Computed values

rev-vdW-DF2 on r²SCAN+rVV10 geometries predicts that the reaction Si-C + HF → Si-F + H-C of one molecule with one Si-C bond in amorphous organosilicate dielectric (SiCOH) with a CH2 bridge fraction of 0.25 (model composition Si32C16O48H32) (for one representative 1.86 Å Si–C bond, attacked Si coordinated by 2 O and 2 C, leaving C by 2 H and 2 Si, at 107°, 110° and 115° to the breaking bond) (remark: not checked against measurements; the glass is a bond-switching model) has a reactant complex energy with respect to the isolated molecule and the empty glass of -0.46 eV.
PBEsol predicts that Gd-substituted m-phase Hf0.5Zr0.5O2 (P21/c) with a Gd cation fraction of 6.25% and a compensating O-vacancy fraction of 1.56% (in-plane lattice fixed to the polar phase's (001) plane at 0% biaxial strain, most stable orientation of this phase, one Hf15Zr15Gd2O63 special quasirandom structure) (remark: not checked against measurements) has a shortest pseudocubic lattice parameter of 5.053 Å, an intermediate edge length of the pseudocubic cell of 5.259 Å and a longest pseudocubic lattice constant of 5.307 Å.
HSE06 gives Al_i diffusion in zircon-type HfSiO4 (path: the lowest for long-range travel along one line, charge +3) (remark: not checked against measurements) an Em of 0.54 eV, a ΔVm (> 0 if the migration barrier rises under compression) of 2.5 Å^3, a strain derivative of the migration barrier for biaxial strain in the (001) plane (tensile positive) of -83 meV/% and a strain derivative of the migration barrier for uniaxial stress along [100] (tensile strain positive) of -40 meV/%.
ωB97M-V//ωB97X-D3(BJ) predicts that gaseous CH3C(CH2)CHCH (remark: not checked against measurements) has an adiabatic electron affinity (AEA) of 1.12 eV.
ωB97M-V//ωB97X-D3(BJ) gives the gas-phase dissociative electron attachment e⁻ + EtSH → CH3CH2S + H⁻ (parent molecule: ethanethiol) (remark: not checked against measurements) a thermodynamic threshold energy at 0 K of 2.91 eV.
r²SCAN+rVV10//rev-vdW-DF2 predicts that the H-transfer step from adsorbed CH3C(O)CHCHCHCH to the Ir(111) surface, CH3C(O)CHCHCHCH* → CH3C(O)CHCCHCH* + H* (remark: not checked against measurements) has a reaction energy E_rxn, non-interacting separate adsorbates of -0.42 eV.
PBEsol on rescaled r²SCAN geometries predicts that the C-H pair (interstitial C and interstitial H) in Cu (Fm-3m) (108-site supercell, 5.08 Å apart, sharing no host neighbours, C beside 6 Cu, H beside 6 Cu) (remark: not checked against measurements) has an Eb (positive if bound) of -0.003 eV.
r²SCAN+rVV10 predicts that the reaction Si-C + H2 → Si-H + H-C of one molecule with one Si-C bond in hydrogenated amorphous silicon carbon nitride (SiCN:H) with 39 at.% H (model composition Si36N22C28H54) (in the TS for one 1.92 Å bond picked for low TS energy, with 2 N and 2 C on the attacked Si and 1 H and 3 Si on the leaving C, whose other bonds make 93°, 102° and 146° with the reacting bond) (remark: the glass is a bond-switching model; other bonds change too) has an atoms-in-molecules (AIM) charge on the Si undergoing attack of 2.91 e, a QTAIM charge of the leaving C atom of -1.91 e, a QTAIM charge of the molecule's attacking H atom of -0.42 e and a net atomic charge of the transferred H from Bader analysis of 0.12 e.